Simulation summary

| Compound | Space group | System | Functional | Result |
|---|---|---|---|---|
| Pb₆S₅ | #12 | neutral missing sulfur atom | r2SCAN+rVV10 | total magnetic moment difference (cell with one vacancy minus perfect cell) 0.00 μ_B |
| Cu₂GaAlSe₄ | #82 | - | DFT (r2SCAN) | magnetic moment 0.00 μ_B/atom |
| RbAgIn2Zr2F16 | P-1 | - | derived from HSE06, and from the study of self-trapping (r2SCAN, with the carrier's self-interaction removed), with any spin-orbit correction | computed band gap (including any spin-orbit correction) minus the self-trapped hole level depth 2.37 eV |
| CoPt | #12 | - | DFT (r2SCAN) | bulk modulus K 229 GPa |
| NaBeN | P63/mmc | (10-10) surface | DFT (r2SCAN) | specific surface energy 0.76 J/m^2 |
| CsLi₂Sb | #166 | - | r2SCAN+rVV10 | fractional area of the dominant set of symmetry-equivalent faces on the Wulff polyhedron 71 %; equilibrium morphology flatness 4.88; degree of elongation of the equilibrium particle shape 1; formation energy of a 5-nanometer particle -0.575 eV per atom |
| RuTeSe | #61 | - | DFT (r2SCAN) | electronic dielectric permittivity ε_el (r2SCAN meta-GGA) 17.31 |
| Li2C2 | Immm | - | r2SCAN+rVV10 | computed band gap 3.71 eV |
| TmAlO₃ perovskite | - | - | DFT (r2SCAN) | elastic shear modulus 131 GPa; Young modulus 328 GPa |
| Mg3WN4 | Pnma | - | r2SCAN+rVV10 | mean atomic volume 13.0 Å³/atom |
| Ti₅O₇N₂ | #12 | - | hybrid DFT (HSE06) | computed direct band gap 2.59 eV; mass per unit volume 3.96 g/cm³; energy above the convex hull of competing phases 51 meV per atom |
| HgBe₃I₆ | #148 | - | r2SCAN+rVV10 | mass per unit volume 5.06 g/cm³; energy above the convex hull of competing phases 81 meV per atom; atomization energy per atom 2.62 eV per atom |
| LiGeB₆ | #64 | - | DD-RSH-CAM with spin-orbit coupling | computed band gap 2.68 eV |
| CsCu6 | P-3m1 | no spin | DFT (r2SCAN) | formation energy from the elements 0.14 eV per atom |
| Mg₆Sc₂O₉ | #162 | - | DFT (r2SCAN) | magnetic moment 0.00 μ_B/atom |
| Zr2TiSi4SbSe | Amm2 | - | DFT (r2SCAN) | mean atomic volume 17.6 Å³/atom |